DFT-r2SCAN predicts that an O atom (bonded to 3 Ga; 2.87 Å from the defect) at an O vacancy holding one H (charge -1; as H on metal; the missing O was bonded to 3 Ga; nearest metals Ga at 2.0 Å, Ga at 2.0 Å, Ga at 2.6 Å, In at 3.2 Å and Ga at 3.3 Å) in indium gallium oxide (amorphous, 1 In per 2 Ga) (remark: not checked against measurements; a learned potential made the glass; metals trap two of the electrons, and in HSE06 such forms are almost never as stable as charge +1; without the cell's charged background, about 0.2 eV higher per unit of positive charge; with the core hole its sign may differ) has a ΔEB(O 1s, initial state) with respect to the pristine-film O average of 0.18 eV and a defect-induced initial-state shift in the O 1s binding energy of the same atom of -0.08 eV. DFT-r2SCAN predicts that an O atom (neighbours Ga at 1.79 Å (which has 4 O), Ga at 1.95 Å (4 O), Zn at 1.99 Å (4 O); 2.53 Å from the defect) at an O vacancy holding one H (charge -1; as H on metal; the missing O was bonded to 3 Ga; nearest metals Ga at 1.5 Å, Ga at 2.0 Å, Zn at 2.7 Å, Ga at 2.8 Å and Zn at 3.4 Å) in gallium zinc oxide (amorphous, 2 Ga per 1 Zn) (remark: not checked against measurements; a learned potential made the glass; metals trap two of the electrons; without the cell's charged background, about 0.2 eV higher per unit of positive charge; with the core hole its sign may differ) has a ΔEB(O 1s, initial state) with respect to the pristine-film O average of -0.70 eV and a defect-induced initial-state shift in the O 1s binding energy of the same atom of -0.40 eV. DFT-r2SCAN gives an O atom (bonded to 2 In and 1 Ga; 3.51 Å from the defect) at interstitial H (charge +1; as a hydroxyl; nearest metals In at 2.7 Å, Zn at 2.9 Å, In at 3.0 Å, Zn at 3.0 Å and In at 3.0 Å) in amorphous In-Ga-Zn-O (In:Ga:Zn = 2:2:1) (remark: not checked against measurements; a learned potential made the glass; includes a lasting rearrangement of the glass; without the cell's charged background, about 0.2 eV higher per unit of positive charge; with the core hole its sign may differ) a ΔEB(O 1s, initial state) with respect to the pristine-film O average of -0.40 eV and a defect-induced initial-state shift in the O 1s binding energy of the same atom of -0.20 eV. DFT-r2SCAN predicts that an O atom (bonded to 1 In, 2 Ga and 1 Zn; 3.99 Å from the defect) at interstitial H (charge -1; as a hydroxyl; nearest metals Zn at 2.3 Å, In at 2.4 Å, In at 2.5 Å, In at 3.0 Å and In at 3.2 Å) in amorphous In-Ga-Zn oxide (In:Ga:Zn = 3:1:1) (remark: not checked against measurements; a learned potential made the glass; it may ionize in a larger cell; metals trap two of the electrons, and in HSE06 such forms are almost never as stable as charge +1; without the cell's charged background, about 0.2 eV higher per unit of positive charge; with the core hole its sign may differ) has a ΔEB(O 1s, initial state) with respect to the pristine-film O average of 0.11 eV and a defect-induced initial-state shift in the O 1s binding energy of the same atom of -0.10 eV. DFT-r2SCAN predicts that an O atom (bonded to 4 Zn; 1.84 Å from the defect) at interstitial H (charge +1; as a hydroxyl; nearest metals Zn at 2.4 Å, Zn at 2.4 Å, Zn at 2.5 Å, Zn at 2.5 Å and Zn at 2.7 Å) in gallium zinc oxide (amorphous, 1 Ga per 5 Zn) (remark: not checked against measurements; a learned potential made the glass; without the cell's charged background, about 0.2 eV higher per unit of positive charge; with the core hole its sign may differ) has a ΔEB(O 1s, initial state) with respect to the pristine-film O average of -0.18 eV and a defect-induced initial-state shift in the O 1s binding energy of the same atom of 0.02 eV. DFT-r2SCAN gives an O atom (neighbours Ga at 1.87 Å (which has 4 O), Ga at 1.89 Å (5 O), Ga at 1.99 Å (5 O)) in amorphous In-Ga oxide (In:Ga = 1:5) (defect-free, quenched sample 5) (remark: not checked against measurements; a learned potential made the glass) a ΔEB(O 1s, initial state) with respect to the pristine-film O average of -0.06 eV. DFT-r2SCAN predicts that an O atom (bonded to 2 In, 1 Ga and 1 Zn; to 1 In, 1 Ga and 1 Zn without the defect; 3.60 Å from the defect) at an O vacancy holding one H (charge -1; as H on metal; the missing O was bonded to 2 In and 2 Zn; nearest metals Zn at 1.7 Å, Zn at 2.0 Å, In at 2.3 Å, In at 2.4 Å and Ga at 3.5 Å) in amorphous In-Ga-Zn oxide (In:Ga:Zn = 5:1:3) (remark: not checked against measurements; a learned potential made the glass; it may ionize in a larger cell; metals trap two of the electrons, and in HSE06 such forms are almost never as stable as charge +1; without the cell's charged background, about 0.2 eV higher per unit of positive charge; with the core hole its sign may differ) has a ΔEB(O 1s, initial state) with respect to the pristine-film O average of 0.32 eV and a defect-induced initial-state shift in the O 1s binding energy of the same atom of -0.16 eV. DFT-r2SCAN gives interstitial H (charge +1) in amorphous In-Ga-Zn-O (In:Ga:Zn = 1:1:2) (remark: not checked against measurements; a learned potential made the glass; without the cell's charged background, about 0.2 eV higher per unit of positive charge; with the core hole its sign may differ; some sites include a lasting rearrangement of the glass) an initial-state ΔEB(O 1s) (mean for non-hydroxyl O within 4 Å of the defect, referenced to the same atoms in the defect-free cell, averaged over 34 sites) of 0.11 eV, an initial-state O 1s binding energy shift (averaged over non-hydroxyl O within 4 Å of the defect, relative to the same atoms in the defect-free structure, minimum of 34 sites) of -0.09 eV and an initial-state ΔEB(O 1s) (mean for non-hydroxyl O within 4 Å of the defect, referenced to the same atoms in the defect-free cell, highest of 34 sites) of 0.26 eV.